First-principles data

According to r2SCAN, Tl2InTi15O12Te6 (P4/mmm) (remark: the magnetic order is undecided) has a net magnetization of 0.00 μB/atom.
At the r2SCAN+rVV10 level, Sr5Pt2CuAgSb4Cl2 (No. 10) shows a net magnetization of 0.00 μB/atom.
At the r2SCAN+rVV10 level, Sc4Ge7Cl (No. 63) shows a net magnetization of 0.00 μB/atom.
At the r2SCAN level, KNbO2 (P-62m) shows a net magnetization of 0.00 μB/atom.
According to r2SCAN+rVV10, NaSr5Ca2MnMo7O32 (No. 3) has a net magnetization of 0.00 μB/atom.
According to r2SCAN, Ag4TeO4(SO4) (No. 9) has a net magnetization of 0.00 μB/atom.
According to HSE06+D3, Ag2GeTe2S (Cmc21) has a net magnetization of 0.00 μB/atom.
According to r2SCAN+U, FeIr(BO3)2 (No. 148) has a net magnetization of 0.00 μB/atom.
At the r2SCAN level, Li2Mg2W2O9 (No. 165) shows a net magnetization of 0.00 μB/atom.
According to r2SCAN+rVV10, chlorargyrite (silver chloride) has a net magnetization of 0.00 μB/atom.
At the r2SCAN+rVV10 level, SrLaInSeS3 (No. 26) shows a net magnetization of 0.00 μB/atom.
At the r2SCAN level, MgPd3B (No. 221) shows a net magnetization of 0.00 μB/atom.
According to PBEsol, CaNiIr (No. 74) has a net magnetization of 0.00 μB/atom.
According to r2SCAN, Nb3Te4 (No. 176) has a net magnetization of 0.00 μB/atom.
At the r2SCAN+rVV10 level, TiWTe4 (No. 11) shows a net magnetization of 0.00 μB/atom.
At the r2SCAN+rVV10 level, GdAg16In14GaSe16S16 (No. 1) (remark: the magnetic order is undecided) shows a net magnetization of 0.11 μB/atom.
At the r2SCAN level, Ca4Ag4BAs3S12 (No. 146) shows a net magnetization of 0.00 μB/atom.
At the r2SCAN+rVV10 level, TlGeF3 (R3m) shows a net magnetization of 0.00 μB/atom.
At the r2SCAN+rVV10 level, RbAl2Hf2N5 (No. 164) shows a net magnetization of 0.00 μB/atom.
At the r2SCAN level, MgPd2Ga (No. 194) shows a net magnetization of 0.00 μB/atom.
According to r2SCAN+rVV10, K2PtSb2 (No. 63) has a net magnetization of 0.00 μB/atom.
According to r2SCAN+rVV10, CsBa5Ti17NbSb24 (No. 42) has a net magnetization of 0.00 μB/atom.
According to r2SCAN, Pt3GaSi4 (No. 194) has a net magnetization of 0.00 μB/atom.
At the r2SCAN level, alpha-Pb3V2O8 (C2) shows a net magnetization of 0.00 μB/atom.
At the HSE06 level, spinel CoCr2O4 (Fd-3m) shows a net magnetization of 0.43 μB/atom. Measurements on CoCr2O4 (Fd-3m) find a saturation moment per atom of 0.0257 μB (spinel, 0 K).
According to r2SCAN+rVV10, RbPt2IrSe6 (No. 193) has a net magnetization of 0.00 μB/atom.
At the r2SCAN level, LiBe2BO4 (No. 62) shows a net magnetization of 0.00 μB/atom.
According to r2SCAN, Cs2SrBr4 (No. 64) has a net magnetization of 0.00 μB/atom.
At the r2SCAN level, SrCu4As2 (No. 166) shows a net magnetization of 0.00 μB/atom.
According to HSE06+D3, aluminum oxyiodide (AlOI) (No. 29) has a net magnetization of 0.00 μB/atom.
At the r2SCAN level, Pt2CuSn4 (No. 166) shows a net magnetization of 0.00 μB/atom.
According to r2SCAN, Pb2Hf3O8 (C2/m) has a net magnetization of 0.00 μB/atom.